Computed values

r²SCAN gives cleavage on the (0001) plane of GaInO4Zn [R3m] (ordered-cation R3m structure, cleavage between layers spaced 1.96 Å, terminations O and mixed Ga/O) a traction (at a rigid opening of 0.15 Å) of 18.4 GPa, a traction (at a rigid opening of 0.3 Å) of 26.2 GPa, a traction (at a rigid opening of 0.45 Å) of 28.5 GPa, a traction (at a rigid opening of 0.5 Å) of 28.9 GPa, a traction (at a rigid opening of 0.6 Å) of 28.2 GPa and a traction (at a rigid opening of 0.8 Å) of 24.9 GPa.

r²SCAN gives cleavage through a sheet of P on N sites in the (10-10) plane of GaN [P63mc] (wurtzite, 1.51 P atoms/nm² (1 per 4 primitive surface cells), charge-neutral supercell, cleaved across an interlayer spacing of 1.84 Å, both faces terminated by Ga and N) a traction (at a rigid opening of 0.25 Å) of 31.1 GPa, a traction (at a rigid opening of 0.45 Å) of 35.5 GPa, a traction (at a rigid opening of 0.65 Å) of 32.8 GPa, a traction (at a rigid opening of 0.9 Å) of 26.9 GPa, a traction (at a rigid opening of 1.4 Å) of 13.8 GPa and a traction (at a rigid opening of 2.2 Å) of 3.97 GPa.

r²SCAN gives cleavage on the (100) plane of AuCu3 [Pm-3m] (L1₂ structure, asymmetric cut across a 1.87 Å interlayer gap, only Cu outermost on one side, Cu and Au on the other) a traction (at a rigid opening of 1.05 Å) of 16.0 GPa, a traction (at a rigid opening of 1.4 Å) of 11.1 GPa, a traction (at a rigid opening of 1.9 Å) of 6.16 GPa, a traction (at a rigid opening of 2.6 Å) of 2.42 GPa and a traction (at a rigid opening of 3.6 Å) of 0.54 GPa.

r²SCAN predicts that cleavage through a sheet of interstitial B in the (111) plane of CoSi2 [Fm-3m] (fluorite-type structure, 2.05 B per nm² (1 per 4 primitive surface cells), charge-neutral cell, cleaved between atomic planes 1.53 Å apart, Si-terminated on both sides) has a traction (at a rigid opening of 0.25 Å) of 24.0 GPa, a traction (at a rigid opening of 0.45 Å) of 27.5 GPa, a traction (at a rigid opening of 0.65 Å) of 25.3 GPa, a traction (at a rigid opening of 0.9 Å) of 19.8 GPa, a traction (at a rigid opening of 1.4 Å) of 8.07 GPa and a traction (at a rigid opening of 2.2 Å) of 2.35 GPa.

r²SCAN gives cleavage on the (10-10) plane of LiNbO3 [R3c] (LiNbO3-type structure, a corrugated cut whose sides interlock by 0.24 Å, with O outermost on one side and Li and O on the other) a traction (at a rigid opening of 1.05 Å) of 27.9 GPa, a traction (at a rigid opening of 1.4 Å) of 19.8 GPa, a traction (at a rigid opening of 1.9 Å) of 10.9 GPa, a traction (at a rigid opening of 2.6 Å) of 4.42 GPa and a traction (at a rigid opening of 3.6 Å) of 1.15 GPa.

r²SCAN gives cleavage through a sheet of Zn on Mo sites in the (100) plane of Mo [Im-3m] (2.52 Zn atoms/nm² (1 per 4 primitive surface cells), charge-neutral supercell, cleaved between atomic layers 1.58 Å apart) (remark: r2SCAN probably overstates the clean faces' magnetism) a traction (at a rigid opening of 0.25 Å) of 27.6 GPa, a traction (at a rigid opening of 0.45 Å) of 37.1 GPa, a traction (at a rigid opening of 0.65 Å) of 39.2 GPa, a traction (at a rigid opening of 0.9 Å) of 36.2 GPa, a traction (at a rigid opening of 1.4 Å) of 25.0 GPa and a traction (at a rigid opening of 2.2 Å) of 10.9 GPa.

r2SCAN+rVV10 gives cleavage on the (010) plane of P [Cmce] (A17 structure, setting a < c < b, interplanar spacing at the cut 3.22 Å) a traction (at a rigid opening of 1.05 Å) of 1.93 GPa, a traction (at a rigid opening of 1.4 Å) of 1.51 GPa, a traction (at a rigid opening of 1.9 Å) of 1.00 GPa, a traction (at a rigid opening of 2.6 Å) of 0.54 GPa and a traction (at a rigid opening of 3.6 Å) of 0.28 GPa.

r²SCAN predicts that cleavage through a sheet of Ge on Si sites in the (111) plane of Si [Fd-3m] (7.8 Ge per nm² or 1 per primitive cell of the plane, neutral cell, cut between atomic planes 2.36 Å apart) has a traction (at a rigid opening of 0.25 Å) of 16.0 GPa, a traction (at a rigid opening of 0.45 Å) of 20.2 GPa, a traction (at a rigid opening of 0.6 Å) of 20.8 GPa, a traction (at a rigid opening of 0.65 Å) of 20.8 GPa, a traction (at a rigid opening of 0.9 Å) of 19.3 GPa and a traction (at a rigid opening of 1.4 Å) of 12.5 GPa.

r²SCAN predicts that cleavage on the (100) plane of AlN [F-43m] (interlayer spacing 1.09 Å at the cut, N termination on one face and Al on the other) has a traction (at a rigid opening of 1.05 Å) of 70.9 GPa, a traction (at a rigid opening of 1.4 Å) of 42.0 GPa, a traction (at a rigid opening of 1.9 Å) of 14.4 GPa, a traction (at a rigid opening of 2.6 Å) of 7.47 GPa and a traction (at a rigid opening of 3.6 Å) of 1.06 GPa.

r²SCAN gives cleavage on the (010) plane of TiSi [Pnma] (FeB-type structure, axes b < c < a, cut between atomic planes 1.82 Å apart, with Ti and Si outermost on both sides) a traction (at a rigid opening of 1.4 Å) of 14.0 GPa, a traction (at a rigid opening of 1.9 Å) of 6.68 GPa, a traction (at a rigid opening of 2.6 Å) of 2.73 GPa and a traction (at a rigid opening of 3.6 Å) of 0.80 GPa.

r²SCAN gives cleavage through a sheet of Nb on Ru sites in the (0001) plane of Ru [P63/mmc] (3.95 Nb atoms/nm² (1 per 4 primitive surface cells), charge-neutral supercell, cleaved between atomic layers 2.13 Å apart) a traction (at a rigid opening of 0.25 Å) of 30.6 GPa, a traction (at a rigid opening of 0.45 Å) of 37.5 GPa, a traction (at a rigid opening of 0.55 Å) of 38.1 GPa, a traction (at a rigid opening of 0.65 Å) of 37.7 GPa, a traction (at a rigid opening of 0.9 Å) of 33.7 GPa and a traction (at a rigid opening of 1.4 Å) of 21.8 GPa.

r²SCAN predicts that cleavage on the (311) plane of C [Fd-3m] (bulk interplanar distance at the cut d = 0.80 Å) has a traction (at a rigid opening of 1.05 Å) of 83.7 GPa, a traction (at a rigid opening of 1.4 Å) of 20.9 GPa, a traction (at a rigid opening of 1.9 Å) of 0.11 GPa, a traction (at a rigid opening of 2.6 Å) of 0.32 GPa and a traction (at a rigid opening of 3.6 Å) of 0.37 GPa.

r²SCAN gives cleavage on the (110) plane of CoSi [P213] (B20 type, cut across a 0.39 Å interlayer gap, Si-terminated on both halves) (remark: r2SCAN probably overstates the clean faces' magnetism) a traction (at a rigid opening of 1.05 Å) of 22.5 GPa, a traction (at a rigid opening of 1.4 Å) of 9.92 GPa, a traction (at a rigid opening of 1.9 Å) of 3.55 GPa, a traction (at a rigid opening of 2.6 Å) of 1.95 GPa and a traction (at a rigid opening of 3.6 Å) of 0.88 GPa.

r²SCAN predicts that cleavage through a sheet of Si on Cu sites in the (100) plane of Cu [Fm-3m] (3.92 Si atoms/nm² (1 per 4 primitive surface cells), charge-neutral supercell, cleaved between atomic layers 1.79 Å apart) has a traction (at a rigid opening of 0.25 Å) of 18.1 GPa, a traction (at a rigid opening of 0.45 Å) of 22.4 GPa, a traction (at a rigid opening of 0.55 Å) of 23.0 GPa, a traction (at a rigid opening of 0.65 Å) of 22.5 GPa, a traction (at a rigid opening of 0.9 Å) of 19.5 GPa and a traction (at a rigid opening of 1.4 Å) of 11.7 GPa.

PBEsol gives cleavage through a sheet of Bi on Co sites in the (0001) plane of Co [P63/mmc] (4.78 Bi atoms/nm² (1 per 4 primitive surface cells), charge-neutral supercell, cleaved between atomic layers 1.98 Å apart) a traction (at a rigid opening of 0.25 Å) of 21.6 GPa, a traction (at a rigid opening of 0.45 Å) of 26.4 GPa, a traction (at a rigid opening of 0.51 Å) of 26.5 GPa, a traction (at a rigid opening of 0.65 Å) of 25.7 GPa, a traction (at a rigid opening of 0.9 Å) of 21.6 GPa and a traction (at a rigid opening of 1.4 Å) of 12.6 GPa.

r²SCAN gives cleavage on the (01-12) plane of Al3Pd2 [P-3m1] (D5_13-type, Pd/Al termination on both fracture surfaces, cut across a 1.93 Å interplanar gap) (remark: the indices depend on the axes' setting, which may be turned 180° about c from the usual one) a traction (at a rigid opening of 1.4 Å) of 13.5 GPa, a traction (at a rigid opening of 1.9 Å) of 6.90 GPa, a traction (at a rigid opening of 2.6 Å) of 2.17 GPa and a traction (at a rigid opening of 3.6 Å) of 0.41 GPa.

r²SCAN gives cleavage through a sheet of Al on Si sites in the (001) plane of MoSi2 [I4/mmm] (C11b-type structure, Al coverage 2.44 nm⁻² (1 per 4 in-plane primitive cells), neutral supercell, cut across a 1.33 Å interplanar gap, both faces Si-terminated) a traction (at a rigid opening of 2.2 Å) of 5.66 GPa.